First-principles data

half-Heusler FeNbSb (331) surface, no spin
functional: r²SCAN
remark: may be polar
surface energy: 2.2 J/m2

Na2Sc3Te6 [C2/m], (001) surface
functional: r²SCAN+rVV10
surface energy: 0.4 J/m2

ordered Hf<sub>0.5</sub>Zr<sub>1.5</sub>C (10-17) surface [R-3m, No. 166]
functional: r²SCAN
surface energy: 2.3 J/m2

TcTi<sub>15</sub>S<sub>32</sub> (001) surface [Cm, No. 8]
functional: r²SCAN
surface energy: 0.5 J/m2

Zr<sub>4</sub>HfN (21-1) surface [C2/c, No. 15]
functional: r²SCAN
surface energy: 2.0 J/m2

BeZn<sub>11</sub>Mg<sub>4</sub>S<sub>16</sub> (110) surface [I-42m, No. 121]
functional: r²SCAN
surface energy: 0.6 J/m2

Ni<sub>7</sub>Ta<sub>2</sub> (11-3) surface [C2/m, No. 12], no spin
functional: r²SCAN
surface energy: 2.5 J/m2

CuBe4Al [F-43m], (311) surface
functional: r²SCAN
surface energy: 1.7 J/m2